Simulation summary

Crystal & Case & Method & Si-N Wiberg bond order (bond to the leaving group) & Intrinsic atomic orbital charge on the central Si [e] & Intrinsic atomic orbital charge on the leaving N [e] & Si-F Wiberg bond order (new bond) \\
\hline
intermediate in the aqueous cleavage of the Si-N bond of Si(OH)3-NH2 (a cluster model of silicon nitride) by HF with acetic acid & 3 further explicit waters, etchant at 1 mol/L, its parts already together, associative path; at this point: adduct & ωB97M-V/SMD//B3LYP-D4 & 0.44 & 1.91 & -0.77 & 0.51 \\